Calculated properties

formula & system & theory & remark & Bader charge on Ru in the ground state [e] & net Bader charge of the core-ionized ruthenium atom, core-hole charge included [e] \\
\hline
RuAl(110) (clean surface) & surface Ru atom (bonded to 6 Al and 4 Ru, and to C and O of the adsorbate; 0.1 Å above the adsorbate-free surface's top heavy atom) beside reacted HCOOH (split into CHO2 (on Al and Ru) and H (on Ru)), adsorption density 1.00 nm⁻² & r²SCAN on r²SCAN+rVV10 geometries & other products may be lower & -1.40 & -1.29 \\
clean Ru(0001) & surface Ru atom (bonded to 9 Ru, and to N of the adsorbate; 0.1 Å above the adsorbate-free surface's top heavy atom) beside intact adsorbed tBuNH2, adsorption density 0.99 nm⁻² & r²SCAN on r²SCAN+rVV10 geometries & - & 0.10 & -0.18 \\